Relaxed structures from a DFT study of an N vacancy near the interface of amorphous Al2O3 on amorphous Si3N4

They can include metastable forms and reference structures, such as a clean host or a free molecule. Learned potentials proposed many of the starting structures, and made any amorphous part.

A periodic cell (Al52N71O78Si54, charge +1), relaxed in r2SCAN:
255
Lattice="11 0 0 0 11 0 0 0 22.616" pbc="T T T"
Si 0.814 6.203 0.121
Si 5.75 1.142 0.216
N 6.54 2.682 0.17
O 0.031 4.751 0.222
N 4.39 4.829 0.223
N 10.65 1.927 0.402
O 10.954 7.522 0.486
N 0.066 10.241 0.457
Si 5.86 4.184 0.687
Si 10.081 8.883 0.7
Al 8.668 2.373 0.844
N 2.167 3.223 0.82
Al 1.951 9.925 0.794
O 8.535 0.568 1.074
Si 3.085 1.763 1.12
N 2.112 6.055 1.197
Si 3.038 4.619 1.272
N 6.834 9.175 1.335
N 1.886 0.632 1.443
Si 3.252 7.329 1.395
Si 0.205 0.666 1.523
N 8.666 6.026 1.574
N 5.993 0.618 1.814
N 2.48 8.705 2.038
Si 7.419 10.721 1.958
N 6.234 4.669 2.277
N 9.492 8.915 2.275
N 4.646 7.023 2.377
N 8.625 3.227 2.505
Si 7.917 4.792 2.526
Si 5.867 8.357 2.497
N 3.953 1.928 2.598
Si 8.718 7.394 2.621
N 3.507 4.518 3
Si 4.838 0.43 3.09
N 10.868 0.29 3.17
Si 4.943 5.469 3.152
N 4.885 9.579 3.198
N 7.123 7.482 3.307
Si 3.244 9.239 3.475
Si 9.659 10.076 3.57
N 8.065 10.747 3.597
Si 3.258 2.963 3.785
N 2.935 10.925 3.905
Si 1.361 0.728 4.006
N 9.694 6.987 3.959
N 1.581 2.428 4.16
Si 8.747 3.255 4.205
N 8.124 5.02 4.327
N 5.672 0.841 4.532
N 10.3 3.927 4.727
Si 7.054 6.466 4.666
Si 9.823 5.537 4.821
N 5.537 5.689 4.764
Si 7.262 0.44 4.95
N 2.783 8.748 5.117
N 10.049 9.392 5.123
N 7.945 2.183 5.267
N 3.996 2.833 5.379
Si 0.525 2.987 5.492
Si 9.43 7.824 5.473
N 1.201 0.112 5.641
Si 2.794 10.45 5.611
Si 4.938 1.453 5.903
N 7.688 7.442 5.917
N 10.232 6.477 6.219
N 7.261 10.298 6.308
Si 10.912 10.304 6.33
Si 5.202 5.512 6.435
Si 2.964 7.79 6.494
N 3.876 0.299 6.609
N 1.497 3.792 6.641
N 4.655 7.222 6.717
Si 7.353 2.91 6.786
Si 3.182 3.46 6.756
N 9.812 0.422 7.041
Si 7.247 8.637 7.039
N 6.166 1.673 7.131
N 3.827 4.945 7.147
N 6.375 4.389 7.206
Si 10.257 2.032 7.308
N 1.847 6.693 7.278
Si 8.403 10.658 7.537
Si 0.159 6.407 7.613
N 0.494 9.351 7.612
N 8.799 8.968 7.693
N 8.796 2.866 7.802
N 3.221 8.97 7.813
N 3.542 2.509 8.148
Si 3.582 0.813 8.223
Si 4.597 7.994 8.23
Si 0.928 3.882 8.328
Si 2.953 5.83 8.323
N 6.23 8.411 8.521
N 10.733 5.018 8.598
Si 10.184 8.841 8.614
Si 1.862 9.611 8.636
N 0.357 2.321 8.671
Si 6.346 1.14 8.794
N 2.121 0.272 8.852
N 7.676 0.061 9.035
Si 6.148 4.093 9.008
N 10.631 7.324 8.957
N 2.224 4.576 9.195
N 4.853 0.498 9.351
N 3.863 6.894 9.402
N 6.819 2.578 9.517
Si 8.416 3.268 9.464
Si 3.375 3.397 9.646
N 7.621 4.843 9.553
Si 1.317 1.462 9.809
N 9.985 9.825 9.94
N 4.78 4.309 9.998
Si 10.612 6.056 10.025
Si 6.255 8.441 10.262
N 1.64 9.1 10.266
Si 8.446 10.337 10.424
N 2.486 2.388 10.691
Al 3.129 8.123 10.718
N 9.425 3.065 10.842
O 6.348 6.747 10.832
N 4.766 9.118 10.819
Si 7.714 5.743 10.91
Si 4.663 10.865 10.927
O 9.261 6.199 11.008
Si 0.342 9.987 10.981
N 0.378 0.78 11.09
Al 4.628 5.801 11.063
O 0.781 6.003 11.104
N 7.535 9.05 11.171
Si 9.919 1.591 11.596
N 8.724 0.425 11.678
O 3.335 0.061 11.963
O 3.496 6.917 11.959
N 5.734 0.486 12.1
Al 2.723 1.726 12.389
Al 9.256 4.004 12.444
O 7.676 4.954 12.433
O 10.961 9.419 12.399
O 4.992 5.15 12.791
Al 0.977 5.816 12.801
Al 7.396 0.324 12.878
Al 7.308 8.472 12.957
O 4.032 2.781 13.105
O 9.876 2.332 13.208
O 2.012 4.442 13.35
O 10.588 4.732 13.271
Al 5.404 1.788 13.437
Al 4.724 10.279 13.359
O 6.169 7.248 13.46
Al 4.314 7.295 13.502
O 1.47 1.71 13.746
Al 9.931 9.719 13.692
Al 6.497 5.491 13.804
O 1.232 7.183 13.764
O 8.867 8.269 13.805
O 7.133 1.801 13.914
Al 0.647 3.369 13.922
Al 3.706 4.411 13.941
O 3.942 8.899 13.943
O 6.625 9.868 13.853
O 8.756 10.913 14.254
O 4.487 0.622 14.462
O 3.846 6.174 14.783
Al 8.817 1.718 14.855
O 0.282 9.886 14.852
Al 0.884 8.226 15.021
Al 0.992 0.549 15.07
O 5.941 4.265 15.131
O 7.851 5.966 15.075
Al 8.798 7.424 15.398
O 8.745 3.434 15.495
Al 7.461 10.265 15.531
O 3.367 3.679 15.648
O 10.496 1.264 15.728
O 0.538 3.58 15.694
O 10.516 7.419 15.942
O 2.33 0.134 16.12
Al 4.248 0.253 16.179
Al 7.443 4.567 16.171
Al 3.083 6.777 16.22
O 2.18 8.297 16.214
O 8.071 8.772 16.323
O 8.153 0.877 16.433
O 6.019 10.708 16.39
Al 4.924 3.451 16.486
O 1.74 5.691 16.582
Al 10.056 3.598 16.662
Al 1.965 3.94 16.688
O 4.844 1.756 16.896
Al 0.159 6.315 17.165
Al 6.586 1.298 17.273
O 6.782 3.193 17.338
O 9.758 5.223 17.341
Al 2.319 9.729 17.281
Al 9.872 0.826 17.365
O 6.762 5.684 17.544
O 4.116 6.843 17.641
O 3.975 10.111 17.589
O 9.567 2.513 17.977
O 4.499 4.168 18.062
O 9.509 10.203 18.064
Al 5.809 6.982 18.211
Al 8.151 8.971 18.201
O 1.458 3.437 18.311
O 6.316 8.62 18.301
O 0.435 0.814 18.375
O 1.303 9.292 18.609
Al 6.257 4.333 18.714
Al 5.366 10.103 18.669
O 6.657 0.38 18.827
O 0.796 6.46 18.787
O 8.928 7.47 18.792
Al 9.127 5.778 19.308
Al 3.603 6.247 19.27
Al 10.922 10.289 19.276
Al 1.418 1.926 19.422
Al 9.172 3.165 19.541
Al 3.951 3.383 19.615
O 7.859 4.47 19.574
O 3.205 1.803 19.698
O 10.296 4.501 19.755
O 5.317 6.16 19.818
Al 1.228 7.84 19.849
Al 1.053 4.824 19.893
O 2.896 4.813 19.958
O 3.039 7.746 19.988
O 7.928 9.45 20.098
O 5.633 3.423 20.156
O 4.45 10.195 20.183
Al 7.836 0.295 20.284
O 8.051 2.08 20.333
O 10.811 8.789 20.402
O 9.727 0.256 20.453
Al 9.157 8.188 20.582
O 1.348 0.55 20.731
O 0.975 3.156 20.911
Al 3.253 0.373 20.973
O 9.011 6.46 21.035
O 1.091 6.319 21.141
Al 7.14 3.403 21.162
Al 4.032 8.729 21.183
O 5.837 8.107 21.449
Al 10.867 0.509 21.7
O 6.665 0.082 21.777
Al 5.25 6.348 21.797
O 2.81 9.79 21.921
Al 7.008 9.252 22.128
O 8.724 3.737 22.169
O 6.736 5.256 22.178
O 8.82 8.783 22.271
N 4.09 1.225 22.441
Al 8.634 5.482 22.439
O 3.842 7.446 22.471
Si 0.699 3.259 22.559

A periodic cell (Al52N71O78Si54, charge +2, net moment 1 μB), relaxed in r2SCAN:
255
Lattice="11 0 0 0 11 0 0 0 22.616" pbc="T T T"
Si 0.897 6.162 0.132
Si 5.899 1.145 0.228
N 6.69 2.693 0.213
O 0.136 4.707 0.241
N 10.66 1.935 0.288
N 4.531 4.825 0.256
N 0.074 10.217 0.361
O 0.033 7.486 0.514
Si 6.019 4.224 0.738
Si 10.142 8.827 0.678
N 2.293 3.198 0.763
Al 1.941 9.944 0.806
Al 8.741 2.491 0.873
Si 3.184 1.731 1.055
O 8.846 0.559 1.218
N 2.196 6.013 1.21
Si 3.157 4.599 1.258
Si 10.652 0.582 1.393
Si 3.284 7.326 1.421
N 6.919 9.138 1.367
N 1.864 0.679 1.457
N 8.797 6.034 1.674
N 6.246 0.627 1.817
N 2.46 8.69 2.049
Si 7.594 10.627 2.027
N 9.514 8.989 2.25
N 6.445 4.654 2.335
N 4.692 7.003 2.394
N 4.068 1.828 2.539
Si 5.864 8.346 2.507
Si 8.681 7.479 2.634
N 8.883 3.164 2.661
Si 8.157 4.734 2.658
Si 5.025 0.405 3.002
N 3.689 4.466 2.956
N 10.877 0.304 3.061
Si 1.546 0.848 3.149
N 4.83 9.606 3.079
Si 5.101 5.453 3.158
N 7.111 7.489 3.347
Si 3.183 9.292 3.494
Si 9.754 10.095 3.632
Si 3.408 2.933 3.714
N 8.136 10.733 3.679
N 1.703 2.433 3.844
N 2.764 10.923 3.862
N 9.544 7.2 4.051
Si 8.883 3.046 4.43
N 8.44 4.938 4.449
N 5.635 0.687 4.546
Si 10.089 5.767 4.74
Si 7.206 6.447 4.713
N 5.692 5.639 4.781
Si 7.233 0.402 5.006
N 2.666 8.914 5.169
N 10.149 9.503 5.186
N 7.673 2.192 5.283
N 4.049 2.776 5.33
Si 0.908 2.366 5.369
N 10.238 2.716 5.521
Si 2.563 10.677 5.54
Si 9.387 7.982 5.628
N 1.079 0.58 5.801
Si 4.897 1.354 5.89
N 7.678 7.435 5.995
N 10.295 6.643 6.212
N 7.188 10.251 6.344
Si 5.175 5.553 6.414
Si 10.886 10.52 6.392
N 1.54 3.499 6.495
Si 2.947 7.918 6.51
N 3.743 0.319 6.588
Si 3.234 3.423 6.71
N 4.633 7.278 6.7
Si 7.137 2.914 6.801
N 3.738 4.982 6.989
N 9.663 0.507 7.071
Si 7.183 8.608 7.096
N 6.056 1.605 7.168
N 1.859 6.757 7.219
Si 9.936 2.158 7.272
N 6.231 4.38 7.258
Si 0.204 6.488 7.584
N 8.82 8.953 7.633
N 0.473 9.477 7.621
Si 8.329 10.641 7.56
N 8.561 2.929 7.837
N 3.216 9.002 7.89
N 3.581 2.533 8.147
Si 0.869 3.869 8.116
Si 3.53 0.837 8.221
Si 2.927 5.839 8.235
Si 4.566 7.992 8.261
N 10.708 5.05 8.435
N 0.194 2.358 8.51
N 6.207 8.38 8.573
Si 10.191 8.858 8.613
Si 1.846 9.677 8.658
N 2.049 0.349 8.837
Si 6.252 1.092 8.829
N 2.145 4.566 9.013
N 10.707 7.359 8.958
N 7.594 0.01 9.054
Si 6.002 4.059 9.053
N 4.765 0.441 9.36
N 3.817 6.859 9.384
Si 8.245 3.253 9.517
N 6.667 2.536 9.58
Si 3.257 3.424 9.608
N 7.465 4.814 9.597
Si 1.166 1.528 9.716
Si 10.588 6.016 9.938
N 4.644 4.31 10.028
N 9.91 9.78 9.965
Si 6.196 8.426 10.316
N 1.603 9.151 10.276
Si 8.381 10.314 10.448
N 2.309 2.466 10.638
Al 3.062 8.105 10.702
N 9.328 3.079 10.83
N 4.697 9.088 10.837
Si 7.662 5.753 10.909
O 9.214 6.196 10.886
O 6.286 6.748 10.865
Si 4.575 10.833 10.946
N 0.258 0.822 10.995
O 0.73 5.891 11.044
Si 0.289 10.032 10.969
Al 4.571 5.798 11.075
N 7.478 9.038 11.22
Si 9.826 1.602 11.573
N 8.638 0.44 11.661
O 3.241 0.108 11.916
O 3.43 6.899 11.958
N 5.67 0.427 12.121
Al 2.647 1.76 12.313
Al 9.215 4.005 12.446
O 7.673 5.002 12.448
O 10.96 9.555 12.429
O 4.973 5.152 12.804
Al 0.943 5.803 12.754
Al 7.348 0.307 12.889
Al 7.291 8.461 12.999
O 3.983 2.77 13.067
O 9.811 2.328 13.188
O 1.988 4.449 13.345
O 10.562 4.721 13.256
Al 5.349 1.771 13.419
Al 4.737 10.254 13.414
Al 4.278 7.282 13.494
O 6.138 7.25 13.493
O 1.427 1.711 13.704
O 1.15 7.199 13.69
Al 9.926 9.716 13.733
Al 6.482 5.5 13.823
O 8.868 8.262 13.812
O 7.084 1.793 13.909
Al 0.628 3.371 13.907
Al 3.679 4.403 13.926
O 3.899 8.887 13.931
O 6.601 9.855 13.907
O 8.732 10.908 14.247
O 4.492 0.611 14.495
Al 8.799 1.716 14.827
O 3.819 6.165 14.782
O 0.276 9.862 14.894
Al 0.998 0.536 15.036
Al 0.895 8.199 15.005
O 7.86 5.97 15.084
O 5.957 4.28 15.158
Al 8.818 7.415 15.402
O 8.749 3.43 15.48
O 3.387 3.667 15.643
Al 7.454 10.263 15.56
O 10.501 1.259 15.696
O 0.547 3.579 15.683
O 10.534 7.394 15.948
O 2.336 0.134 16.1
Al 4.248 0.272 16.211
Al 7.468 4.572 16.176
Al 3.11 6.763 16.244
O 2.204 8.277 16.189
O 8.087 8.762 16.327
O 8.159 0.871 16.422
Al 4.945 3.462 16.487
O 6.022 10.681 16.477
Al 10.063 3.583 16.64
O 1.763 5.679 16.594
Al 1.978 3.927 16.669
O 4.884 1.769 16.905
Al 0.181 6.296 17.171
Al 2.322 9.717 17.249
Al 9.91 0.809 17.332
Al 6.62 1.313 17.294
O 6.845 3.189 17.356
O 9.784 5.196 17.359
O 6.811 5.683 17.573
O 3.958 10.134 17.622
O 4.148 6.839 17.664
O 9.61 2.485 17.959
O 9.531 10.187 18.033
O 4.574 4.169 18.08
Al 5.846 6.975 18.234
Al 8.183 8.947 18.195
O 0.495 0.779 18.35
O 1.527 3.411 18.3
O 6.355 8.614 18.32
O 1.311 9.237 18.568
Al 5.414 10.114 18.628
Al 6.328 4.317 18.72
O 0.812 6.431 18.801
O 8.967 7.453 18.802
O 6.712 0.403 18.858
Al 10.944 10.24 19.211
Al 9.202 5.759 19.322
Al 3.647 6.262 19.304
Al 1.519 1.899 19.373
Al 9.242 3.143 19.519
Al 4.03 3.396 19.629
O 7.928 4.457 19.596
O 3.311 1.804 19.689
O 10.359 4.466 19.767
Al 1.259 7.818 19.845
Al 1.113 4.797 19.892
O 5.354 6.184 19.856
O 2.954 4.809 19.967
O 3.065 7.759 20.015
O 7.988 9.447 20.111
O 5.712 3.44 20.194
O 4.536 10.176 20.188
Al 7.924 0.297 20.272
O 9.816 0.247 20.397
O 8.158 2.088 20.396
O 10.854 8.778 20.398
Al 9.204 8.171 20.57
O 1.488 0.55 20.703
Al 3.369 0.368 20.947
O 1.065 3.129 20.892
O 9.095 6.451 21.047
Al 7.244 3.443 21.173
O 1.148 6.296 21.151
Al 4.072 8.733 21.209
O 5.881 8.116 21.489
Al 10.999 0.516 21.597
O 6.836 0.09 21.831
Al 5.309 6.356 21.821
O 2.885 9.828 21.973
Al 7.071 9.236 22.135
O 8.788 3.828 22.247
O 6.83 5.32 22.221
O 8.858 8.716 22.283
N 4.234 1.183 22.436
Si 0.793 3.23 22.534
Al 8.689 5.563 22.504
O 3.881 7.446 22.497

A periodic cell (Al52N71O78Si54, net moment 1 μB), relaxed in r2SCAN:
255
Lattice="11 0 0 0 11 0 0 0 22.616" pbc="T T T"
Si 0.884 6.198 0.142
Si 5.833 1.139 0.217
N 6.618 2.676 0.21
O 0.113 4.738 0.241
N 4.525 4.843 0.267
N 10.73 1.92 0.406
N 0.119 10.226 0.446
O 0.01 7.512 0.519
Si 5.996 4.191 0.741
Si 10.131 8.881 0.715
N 2.276 3.232 0.785
Al 2.004 9.899 0.75
Al 8.801 2.348 0.931
O 8.602 0.552 1.103
Si 3.163 1.749 1.064
N 2.195 6.045 1.206
N 1.964 0.618 1.33
Si 3.147 4.623 1.264
Si 3.322 7.331 1.421
N 6.88 9.161 1.389
Si 0.296 0.652 1.508
N 8.795 5.983 1.645
N 6.062 0.611 1.816
N 2.496 8.696 2.029
Si 7.481 10.716 1.989
N 6.417 4.64 2.339
N 9.507 8.964 2.276
N 4.721 7.008 2.401
N 4.013 1.902 2.551
Si 8.128 4.715 2.64
Si 8.752 7.415 2.626
Si 5.89 8.355 2.55
N 8.843 3.144 2.674
N 3.645 4.519 2.978
N 10.897 0.337 3.145
Si 4.885 0.428 3.054
Si 5.092 5.459 3.165
N 4.835 9.595 3.162
N 7.175 7.456 3.345
Si 3.175 9.331 3.471
Si 9.681 10.129 3.583
N 8.079 10.795 3.64
Si 3.337 2.97 3.708
N 2.815 0.004 3.91
N 1.587 2.619 3.936
N 9.732 7.075 3.958
Si 1.285 0.885 4.069
Si 8.782 3.063 4.427
N 8.426 4.941 4.431
N 5.593 0.756 4.554
Si 10.186 5.633 4.732
Si 7.211 6.415 4.721
N 5.688 5.637 4.79
Si 7.188 0.433 4.987
Si 0.608 3.607 5.013
N 2.693 8.831 5.101
N 10.043 9.459 5.144
N 7.628 2.205 5.313
N 3.966 2.799 5.329
N 10.171 2.806 5.48
Si 9.437 7.876 5.476
Si 2.688 10.527 5.611
N 1.121 0.274 5.693
Si 4.875 1.423 5.91
N 7.726 7.464 5.954
N 10.285 6.573 6.197
N 7.177 10.306 6.332
Si 5.17 5.571 6.428
Si 10.835 10.417 6.366
N 1.45 3.801 6.473
Si 2.903 7.862 6.468
N 3.8 0.308 6.622
Si 3.134 3.472 6.673
N 4.591 7.277 6.675
Si 7.151 2.97 6.841
N 9.68 0.522 7.006
N 3.74 4.989 7.006
Si 7.207 8.653 7.065
N 6.016 1.709 7.2
Si 9.993 2.175 7.199
N 1.797 6.759 7.231
N 6.281 4.476 7.288
Si 0.133 6.496 7.618
N 0.399 9.422 7.634
Si 8.309 10.712 7.559
N 8.739 9.037 7.734
N 8.615 2.965 7.825
N 3.144 9.018 7.797
N 3.431 2.55 8.093
Si 0.867 3.917 8.138
Si 3.513 0.859 8.228
Si 2.903 5.864 8.231
Si 4.517 8.037 8.213
N 0.257 2.366 8.433
N 10.705 5.058 8.501
N 6.152 8.439 8.503
Si 1.795 9.666 8.631
Si 10.116 8.864 8.66
N 2.033 0.331 8.819
Si 6.247 1.215 8.857
N 7.591 0.138 9.047
N 2.138 4.604 9.038
N 10.559 7.335 9.007
Si 6.072 4.204 9.098
N 3.755 6.916 9.344
N 4.755 0.578 9.399
Si 8.308 3.363 9.513
N 6.717 2.666 9.572
Si 3.253 3.448 9.582
Si 1.172 1.542 9.695
N 7.521 4.96 9.69
N 4.639 4.346 9.99
Si 10.699 5.991 9.998
N 9.892 9.819 9.996
N 1.558 9.142 10.246
Si 6.121 8.458 10.258
Si 8.351 10.381 10.425
N 2.31 2.492 10.621
Al 3.019 8.116 10.698
N 9.39 3.069 10.799
O 6.09 6.81 10.784
N 4.622 9.142 10.754
Si 4.537 10.866 10.95
N 0.265 0.85 10.981
Al 4.538 5.829 11.048
O 0.912 6.016 11.046
Si 7.708 5.988 11.021
Si 0.287 10.071 10.963
O 9.442 5.782 11.06
N 7.411 9.106 11.136
Si 9.838 1.631 11.605
N 8.639 0.468 11.67
O 3.189 0.157 11.85
O 3.41 6.917 11.954
N 5.663 0.38 12.137
Al 9.315 4.277 12.202
Al 2.647 1.782 12.305
O 0.016 9.596 12.439
O 7.65 4.971 12.471
O 4.938 5.181 12.808
Al 1.036 5.798 12.767
Al 7.361 0.253 12.885
Al 7.389 8.311 12.857
O 4.017 2.746 13.081
O 9.906 2.306 13.207
O 10.626 4.732 13.234
O 2.013 4.397 13.347
Al 5.354 1.711 13.432
Al 4.869 10.154 13.449
Al 4.316 7.21 13.482
O 6.168 7.218 13.507
O 1.466 1.692 13.722
O 1.19 7.179 13.736
Al 9.963 9.703 13.733
Al 6.507 5.464 13.805
O 8.933 8.234 13.795
O 7.083 1.718 13.942
Al 0.582 3.326 13.883
Al 3.695 4.371 13.94
O 3.949 8.827 13.922
O 6.685 9.76 13.856
O 8.772 10.887 14.249
O 4.499 0.529 14.48
Al 8.832 1.71 14.795
O 3.819 6.134 14.799
O 0.299 9.842 14.914
Al 1.025 0.521 15.041
Al 0.906 8.182 15.038
O 7.878 5.949 15.105
O 5.959 4.255 15.155
Al 8.835 7.396 15.39
O 8.755 3.399 15.506
Al 7.498 10.226 15.527
O 10.533 1.243 15.712
O 0.543 3.574 15.674
O 3.392 3.635 15.659
O 10.546 7.37 15.967
O 2.352 0.116 16.123
Al 4.27 0.227 16.196
Al 7.475 4.543 16.171
O 2.212 8.26 16.226
Al 3.118 6.744 16.252
O 8.127 8.745 16.33
O 8.194 0.839 16.422
O 6.055 10.652 16.421
Al 4.955 3.429 16.492
O 1.774 5.659 16.616
Al 10.072 3.555 16.652
Al 1.972 3.903 16.666
O 4.9 1.728 16.885
Al 0.186 6.268 17.185
Al 9.915 0.786 17.336
Al 6.643 1.272 17.264
Al 2.339 9.707 17.275
O 6.839 3.157 17.355
O 9.797 5.168 17.379
O 6.815 5.644 17.578
O 3.996 10.086 17.599
O 4.168 6.804 17.664
O 9.611 2.465 17.976
O 4.569 4.132 18.086
O 9.566 10.17 18.063
Al 5.865 6.946 18.233
Al 8.212 8.936 18.203
O 1.502 3.406 18.308
O 6.373 8.585 18.308
O 0.489 0.779 18.361
O 1.345 9.255 18.616
Al 5.43 10.081 18.632
Al 6.329 4.279 18.727
O 6.717 0.367 18.831
O 0.813 6.425 18.815
O 8.971 7.43 18.819
Al 9.196 5.741 19.336
Al 3.665 6.218 19.299
Al 10.97 10.265 19.276
Al 1.481 1.892 19.399
Al 9.226 3.123 19.532
Al 4.021 3.356 19.635
O 7.922 4.438 19.609
O 3.271 1.776 19.681
O 10.351 4.449 19.789
Al 1.107 4.79 19.9
O 5.37 6.154 19.857
Al 1.274 7.814 19.859
O 2.951 4.78 19.972
O 3.088 7.716 20.002
O 8 9.432 20.093
O 5.702 3.405 20.192
O 4.531 10.161 20.166
Al 7.899 0.271 20.288
O 8.121 2.061 20.372
O 10.859 8.766 20.416
O 9.793 0.242 20.454
Al 9.205 8.16 20.595
O 1.415 0.525 20.711
Al 3.331 0.344 20.949
O 1.053 3.13 20.916
O 9.097 6.429 21.069
Al 7.225 3.391 21.203
O 1.153 6.305 21.16
Al 4.106 8.703 21.174
O 5.918 8.094 21.473
Al 10.942 0.504 21.692
O 6.745 0.062 21.796
Al 5.342 6.338 21.828
O 2.879 9.765 21.891
O 6.846 5.262 22.215
Al 7.062 9.24 22.179
O 8.8 3.715 22.267
O 8.863 8.753 22.291
N 4.184 1.212 22.401
Al 8.731 5.465 22.495
O 3.922 7.446 22.497
Si 0.785 3.25 22.559
